| crystal | symmetry | system | functional | remark | defect formation enthalpy ΔH_f [eV] |
|---|---|---|---|---|---|
| ordered Ge0.875Si0.125 | R3m | neutral Va_Ge (site 4 of 7), Ge-rich environment, 32 atoms per supercell | optB86b-vdW | doubtful: it includes the strain energy of another functional's geometry | 1.73 |
| AlB5N3P3 | Cm | neutral N-on-P antisite (site 2 of 3), 36-atom cell, from the pure elements | SevenNet-l3i5+D3(BJ) (machine-learned potential) | doubtful: it relaxed to a cell whose proportions differ from the given one's by over 8% | -1.19 |
| MgZn7O8 | P3m1 | neutral O vacancy (site 7 of 8), 48-atom cell, from the pure elements | MACE-MPA-0 (machine-learned potential) | - | 4.21 |
| hcp Al | P63/mmc | neutral H interstitial, 48-atom cell, from the pure elements | DFT-PBE | doubtful: it includes the strain energy of another functional's geometry | 0.75 |
| TiSiC2 | R3m | neutral Si_C (next to 1 Si and 3 Ti), biaxial ε_∥ = -1%, (0001) plane in the ordered lattice's basis, cell size 64 atoms, μ_i at pure-element values | DFT-PBEsol | - | 3.08 |
| GaAl2N3 | Cmc2_1 | neutral N_Al (site 2 of 2), relative to the pure elements, supercell of 24 atoms | MACE-MPA-0 (machine-learned potential) | - | 9.13 |
| ordered Ge2.5Si0.5N4 | I-4 | neutral Va_N (next to 3 Ge), relative to the pure elements, supercell of 28 atoms | MACE-MPA-0+D3(BJ) (machine-learned potential) | - | 1.96 |
| B4 MgO | - | neutral Cu_i, Mg-rich environment, 36 atoms per supercell | PET-OMat-S (machine-learned potential) | - | 4.57 |